Computed values

Task: estimate the HSE06 + spin-orbit coupling result for Ca₂Sb (I4/mmm).
Answer: number density of carriers of each sign without doping at room temperature 1.5e+16 cm^-3, number density of carriers of each sign without doping at 600 K 3.2e+18 cm^-3 and number density of carriers of each sign without doping at 900 K 2.4e+19 cm^-3

Task: estimate the HSE06 + spin-orbit coupling result for ZnCa₂P₂ (Cmc2₁).
Answer: number density of carriers of each sign without doping at 900 K 1.5e+15 cm^-3

Q: What does r2SCAN + spin-orbit coupling give for Sn₃BaTe₄ (Cmmm) (remark: The undoped crystal's own electrons and holes change the coefficient by 10 μV/K or more up to 10¹⁸ per cm³ at 600 K and up to 10¹⁹ at 900 K, and the second set's often at heavier doping and lower temperature too. Those values, of which some even have their sign reversed, hang on the gap, and on giving electrons and holes the same relaxation time. r2SCAN usually makes a gap too narrow. HSE06 gives these bands a gap of 0.41 eV)?
A: The number density of carriers of each sign without doping at room temperature is 7e+15 cm^-3, the number density of carriers of each sign without doping at 600 K is 4e+17 cm^-3 and the number density of carriers of each sign without doping at 900 K is 3.6e+18 cm^-3.

Q: What does r2SCAN + spin-orbit coupling give for ZnSr₂N₂ (I4/mmm) (remark: The undoped crystal's own electrons and holes change the coefficient by 10 μV/K or more up to 10¹⁸ per cm³ at 900 K, and the second set's often at heavier doping and lower temperature too. Those values hang on the gap, and on giving electrons and holes the same relaxation time. r2SCAN usually makes a gap too narrow. HSE06 gives these bands a gap of 1.64 eV)?
A: The number density of carriers of each sign without doping at 600 K is 2.5e+15 cm^-3 and the number density of carriers of each sign without doping at 900 K is 2.4e+17 cm^-3.

Q: What does r2SCAN + spin-orbit coupling give for ZnBaSbF (P4/nmm) (remark: The undoped crystal's own electrons and holes change the coefficient by 10 μV/K or more up to 10²⁰ per cm³ at 300 K, up to 10²⁰ at 600 K and up to 10²¹ at 900 K, and the second set's often at heavier doping and lower temperature too. Those values, of which some even have their sign reversed, hang on the gap, and on giving electrons and holes the same relaxation time. r2SCAN can close a real gap)?
A: The number density of carriers of each sign without doping at room temperature is 4.2e+19 cm^-3, the number density of carriers of each sign without doping at 600 K is 8.6e+19 cm^-3 and the number density of carriers of each sign without doping at 900 K is 1.3e+20 cm^-3.

Task: estimate the HSE06 + spin-orbit coupling result for VTaAg₆S₈ (P4̄m2).
Answer: number density of carriers of each sign without doping at 900 K 5.5e+15 cm^-3

Task: estimate the HSE06 + spin-orbit coupling result for BaGe₂As₂ (P4₂mc).
Answer: number density of carriers of each sign without doping at 600 K 3e+16 cm^-3 and number density of carriers of each sign without doping at 900 K 6e+17 cm^-3

Task: estimate the r2SCAN + spin-orbit coupling result for TiSc₃Ag₃S₈ (R3̄m) (remark: The undoped crystal's own electrons and holes change the coefficient by 10 μV/K or more up to 10¹⁹ per cm³ at 900 K, and the second set's often at heavier doping and lower temperature too. Those values hang on the gap, and on giving electrons and holes the same relaxation time. r2SCAN usually makes a gap too narrow. HSE06 gives these bands a gap of 1.61 eV).
Answer: number density of carriers of each sign without doping at 600 K 7.3e+16 cm^-3 and number density of carriers of each sign without doping at 900 K 2.7e+18 cm^-3

Q: What does HSE06 + spin-orbit coupling give for Ga₂BaTe₄ (Cccm)?
A: The number density of carriers of each sign without doping at 600 K is 2.5e+15 cm^-3 and the number density of carriers of each sign without doping at 900 K is 1.1e+17 cm^-3.

Q: What does r2SCAN + spin-orbit coupling give for Ge₅Te₄S (Imm2) (remark: The undoped crystal's own electrons and holes change the coefficient by 10 μV/K or more up to 10¹⁹ per cm³ at 600 K and up to 10¹⁹ at 900 K, and the second set's often at heavier doping and lower temperature too. Those values hang on the gap, and on giving electrons and holes the same relaxation time. r2SCAN usually makes a gap too narrow. HSE06 gives these bands a gap of 0.47 eV)?
A: The number density of carriers of each sign without doping at room temperature is 4.1e+16 cm^-3, the number density of carriers of each sign without doping at 600 K is 2.2e+18 cm^-3 and the number density of carriers of each sign without doping at 900 K is 1.3e+19 cm^-3.

Task: estimate the r2SCAN + spin-orbit coupling result for rhombohedral WS₂ (remark: The undoped crystal's own electrons and holes change the coefficient by 10 μV/K or more up to 10¹⁸ per cm³ at 900 K, and the second set's often at heavier doping and lower temperature too. Those values hang on the gap, and on giving electrons and holes the same relaxation time. r2SCAN usually makes a gap too narrow. HSE06 gives these bands a gap of 1.45 eV).
Answer: number density of carriers of each sign without doping at 600 K 2.6e+15 cm^-3 and number density of carriers of each sign without doping at 900 K 1.6e+17 cm^-3

Task: estimate the r2SCAN + spin-orbit coupling result for Cu₃SbS₃ (P2₁2₁2₁) (remark: The undoped crystal's own electrons and holes change the coefficient by 10 μV/K or more up to 10¹⁸ per cm³ at 900 K, and the second set's often at heavier doping and lower temperature too. Those values hang on the gap, and on giving electrons and holes the same relaxation time. r2SCAN usually makes a gap too narrow. HSE06 gives these bands a gap of 1.93 eV).
Answer: number density of carriers of each sign without doping at 600 K 3.1e+15 cm^-3 and number density of carriers of each sign without doping at 900 K 3e+17 cm^-3